Computed values

When Ni-site Pt (Pt_Ni) (site 2 of 3) in Pd₃Ni₃GeSi₅ [P4mm, no. 99] (1 in 12) is calculated with r2SCAN, the substitutional energy is -0.53 eV.
When O-site H (H_O) (site 7 of 9) in delta-SrSiO₃ (1 in 18) is calculated with r2SCAN, the substitutional energy is 7.32 eV.
When Al-site Sn (Sn_Al) in cubic TiAl₃ (1 in 24) is calculated with SevenNet-0 (machine-learned potential), the substitutional energy is 0.50 eV.
When Sn substituting for Al in Cu3AlTe4 [P-43m] (1 in 4) is calculated with LDA (remark: doubtful: it includes the strain energy of another functional's geometry), the substitutional energy is 1.27 eV.